Calculated properties

tetragonal Au4Ba2GeSb3 (P-4m2) by r²SCAN+rVV10 => mean Ba Bader volume 26.4 Å^3, mean Au Bader volume 25.7 Å^3, mean Ge Bader volume 21.2 Å^3, mean Sb Bader volume 25.6 Å^3